We ran rev-vdW-DF2 on NH3 adsorbate on the silicon-terminated (112) face of tetragonal-phase MoSi2 and found that its d(N_ads–Si_surf), shortest is 2.02 Å and its intramolecular N–H bond length of the adsorbed species is 1.03 Å.